{"formula": "double perovskite Ba2MnWO6", "sg": "Fm-3m", "xc": "r2SCAN+U", "density ρ [g cm⁻³]": 7.28, "energy relative to the most stable decomposition products [meV per atom]": -59}
{"formula": "SrCuScS3", "sg": "Cmcm", "xc": "DFT (r2SCAN)", "density ρ [g cm⁻³]": 4.03, "energy relative to the most stable decomposition products [meV per atom]": -46, "cohesive energy per atom [eV per atom]": 4.96}